compound; space group; case; functional; ΔE vs. the undeformed cell [meV per atom]; mean in-plane stress σ_∥ (positive = tensile) [GPa]
TaYO4; P2_1, no. 4; -1% biaxial strain parallel to (001); PET-OMat-S+D3(BJ) (machine-learned potential); 2.611; -3.575